Computed values

Formula & Case & Functional & Remark & Dissociation energy (T = 0 K) [eV] \\
\hline
gas-phase dissociation SiH3(hfac)⁺ (in loosely held pieces) → SiH3 + hfac⁺ (rearranged) & hfac: hexafluoroacetylacetonato & ωB97M-V//ωB97X-D3(BJ) & not checked against measurements & 4.94 \\
the gas-phase dissociation CoHCl2⁺ (rearranged) → CoCl2 + H⁺ & - & ωB97M-V//ωB97X-D3(BJ) & not checked against measurements & 6.45 \\
OH elimination from gaseous IrO(OH)2⁺ yielding IrO(OH)⁺ & - & ωB97M-V//ωB97X-D3(BJ) & not checked against measurements & 3.28 \\
gas-phase reaction SnCl2(NH2)2⁻ → SnCl(NH2)2⁻ + Cl & - & ωB97M-V//ωB97X-D3(BJ) & not checked against measurements & 2.58 \\
gas-phase reaction SiH3O⁻ → Si(O)H2⁻ + H & parent molecule: siloxy radical & ωB97M-V//ωB97X-D3(BJ) & not checked against measurements & 3.71 \\
the gas-phase dissociation SiCl(NHMe)⁺ → Si(NHMe) + Cl⁺ & - & ωB97M-V//ωB97X-D3(BJ) & not checked against measurements & 8.79 \\
gas-phase dissociation SnMe2F⁺ → SnMe2⁺ + F & - & ωB97M-V//ωB97X-D3(BJ) & not checked against measurements & 4.62 \\
gas-phase dissociation ZnMeCl⁺ → ZnCl⁺ + CH3 & - & ωB97M-V//ωB97X-D3(BJ) & not checked against measurements & 1.76 \\